First-principles data

* sphalerite-type AlN with Mg and Hf occupying 12.5% and 12.5% of the cation sublattice, respectively, fully relaxed Al<sub>36</sub>Mg<sub>6</sub>Hf<sub>6</sub>N<sub>48</sub> supercell, one special quasi-random structure: r2SCAN meta-GGA (remark: not checked against measurements) energy relative to the wurtzite phase 38.6 meV per formula unit
* OH/H-terminated Ge(100)-(2×1) (one of each per dimer, all OH on the same side of the dimer row), Zn atom (in C2H5Zn; bonded to C, and to 2 O of the surface) of reacted ZnEt2 (split into C2H6OZn (with OH from the slab, on O) and C2H5 (on Ge)), at a coverage of 0.78/nm²: HSE06 ΔSCF on r2SCAN+rVV10 geometries (remark: not checked against measurements; other products may be lower) core-level Zn 2p3/2 binding-energy shift (relative to Zn bonded to 2 C in gaseous ZnEt2) -1.89 eV
* breakdown of SiH<sub>3</sub>SiHSiH<sub>2</sub> already adsorbed on Co/Si-terminated CoSi<sub>2</sub>(110) into SiH<sub>2</sub>SiH* and SiH<sub>3</sub>*: RPBE//rev-vdW-DF2 (remark: the saddle is mainly another motion than the bond's breaking) activation barrier from the adsorbed reactant 0.11 eV
* hydroxylated α-Al<sub>2</sub>O<sub>3</sub>(0001) slab bearing 15.3 bridging OH per square nanometer of surface, band of the O-H stretch of OH bonded to two Al (the higher in wavenumber of 2 such; 3 modes per cell) at the reacting site before the step Ru(dmbd)(CO)3 → Ru(dmbd)(CO)2* + CO (dmbd = 2,3-dimethylbutadiene), cell area 1.4 nm²: rev-vdW-DF2 mean length of the stretching bonds 0.968 Å